Computed values

We ran PBEsol + Landauer transport on Ru solute at the Σ13(431)[-111] symmetric tilt grain boundary of fcc Cu (substituting for Cu, 1.02 solute atoms per nm²) (remark: the same calculation in r2SCAN missed its lab check on pure metals' clean boundaries; what a magnetic solute adds depends strongly on the functional; the functionals differ on the solute's moment; may not be converged; its magnetic state is unsure) and found that its added area-specific resistance vs. the undoped boundary is 0.162 fΩ m², its area-specific resistance is 0.303 fΩ m², its R̄ is 26.0 % and its Landauer G/A is 0.8572 ×10¹⁵ S/m².